First-principles data

According to DFT (r2SCAN), a neutral In vacancy in BaIn2Te4 [I422] has a net magnetic moment of the vacancy supercell relative to the pristine supercell of 1 Bohr magnetons. According to DFT (r2SCAN), a neutral vacant O site (Va_O) in MgCa3Te4O16 [No. 3] has a net magnetic moment of the vacancy supercell relative to the pristine supercell of 0.00 Bohr magnetons. At the DFT (r2SCAN) level, a neutral O vacancy in Ba2ScWO6 [Fm-3m] shows a net magnetic moment of the vacancy supercell relative to the pristine supercell of 0.88 Bohr magnetons. At the DFT (r2SCAN) level, a neutral vacant O site (Va_O) in Ir3Pb3O11 [No. 201] shows a net magnetic moment of the vacancy supercell relative to the pristine supercell of 0.02 Bohr magnetons. At the DFT (r2SCAN) level, a neutral vacant O site (Va_O) in ScIn2B3O9 [No. 15] shows a net magnetic moment of the vacancy supercell relative to the pristine supercell of 0.00 Bohr magnetons. At the r2SCAN+rVV10 level, a neutral vacant Te site (Va_Te) in Zn4Mg4As2Te3Se2 [No. 160] shows a net magnetic moment of the vacancy supercell relative to the pristine supercell of 0.00 Bohr magnetons. According to DFT (r2SCAN), a neutral Sc vacancy in ScVO3 [Ibca] has a net magnetic moment of the vacancy supercell relative to the pristine supercell of -3 Bohr magnetons. According to DFT (r2SCAN), a neutral vacant Lu site (Va_Lu) in ZrLu2O5 [No. 63] has a net magnetic moment of the vacancy supercell relative to the pristine supercell of 1 Bohr magnetons. According to r2SCAN+U, a neutral vacant O site (Va_O) in δ-manganese orthogermanate has a net magnetic moment of the vacancy supercell relative to the pristine supercell of 0.00 Bohr magnetons. According to DFT (r2SCAN), a neutral vacant In site (Va_In) in In2Pt3Zr3Sb [No. 44] has a net magnetic moment of the vacancy supercell relative to the pristine supercell of 0.00 Bohr magnetons. At the DFT (r2SCAN) level, a neutral Pd vacancy in BaPdPt2 [C2/m] shows a net magnetic moment of the vacancy supercell relative to the pristine supercell of 0.00 Bohr magnetons. According to DFT (r2SCAN), a neutral vacant N site (Va_N) in U2SbN2 [No. 139] has a net magnetic moment of the vacancy supercell relative to the pristine supercell of 2.96 Bohr magnetons. At the DFT (r2SCAN) level, a neutral Al vacancy in Hf12Al4C9 [P-31m] shows a net magnetic moment of the vacancy supercell relative to the pristine supercell of 0.00 Bohr magnetons. At the r2SCAN+rVV10 level, a neutral Te vacancy in Li3TaTe4 [P-43m] shows a net magnetic moment of the vacancy supercell relative to the pristine supercell of 0.00 Bohr magnetons. According to DFT (r2SCAN), a neutral Ca vacancy in CaRh2Si2 [I4/mmm] has a net magnetic moment of the vacancy supercell relative to the pristine supercell of 0.00 Bohr magnetons. At the DFT (r2SCAN) level, a neutral vacant In site (Va_In) in Ti4In2N5 [No. 166] shows a net magnetic moment of the vacancy supercell relative to the pristine supercell of 0.00 Bohr magnetons. According to DFT (r2SCAN), a neutral vacant N site (Va_N) in Re5TiN3 [No. 186] has a net magnetic moment of the vacancy supercell relative to the pristine supercell of 0.00 Bohr magnetons. According to r2SCAN+rVV10, a neutral O vacancy in tetragonal BaO2 [I4/mmm] has a net magnetic moment of the vacancy supercell relative to the pristine supercell of 0.00 Bohr magnetons. At the DFT (r2SCAN) level, a neutral B vacancy in Na3BN2 [P21/c] shows a net magnetic moment of the vacancy supercell relative to the pristine supercell of 1 Bohr magnetons. According to DFT (r2SCAN), a neutral O vacancy in Ni4TaW3O16 [P2] has a net magnetic moment of the vacancy supercell relative to the pristine supercell of 1.8 Bohr magnetons. According to DFT (PBEsol), a neutral vacant Cu site (Va_Cu) in Au3CuTh2 [No. 191] has a net magnetic moment of the vacancy supercell relative to the pristine supercell of 0.00 Bohr magnetons. According to DFT (r2SCAN), a neutral O vacancy in GeTa4O12 [I-4] has a net magnetic moment of the vacancy supercell relative to the pristine supercell of 0.00 Bohr magnetons. At the r2SCAN+rVV10 level, a neutral Bi vacancy in Pr4YAu2Bi [I4/mcm] (remark: 4f moments left out) shows a net magnetic moment of the vacancy supercell relative to the pristine supercell of 0.00 Bohr magnetons. At the DFT (r2SCAN) level, a neutral O vacancy in Zr2O(AsO4)2 [C2/m] shows a net magnetic moment of the vacancy supercell relative to the pristine supercell of 0.00 Bohr magnetons.